Calculated properties

Calculations on S on O's site next to interstitial Cu in monoclinic HfO2 in P21/c (in its lowest form at each charge) with r2SCAN meta-GGA (remark: not checked against measurements) yield a lowest principal value of the elastic dipole tensor for q = -1, EF = E_VBM (positive = expansive) of 15.7 eV, a middle principal elastic dipole moment at charge -1, Fermi level at VBM (sign convention: positive expands the crystal) of 24.7 eV and a maximum eigenvalue of the elastic dipole tensor Pij for q = -1 and EF = E_VBM (positive = expansive) of 33.8 eV.